Computed values

According to DFT (LDA), 1T-NiTe2 [P-3m1] (-1% biaxial strain in the (0001) plane) (remark: doubtful: the average over energy may be far from the value at the Fermi level itself, and can even change the other way) has an electronic DOS in a window of about ±0.2 eV centered on the Fermi energy of 0.535 states/eV per atom.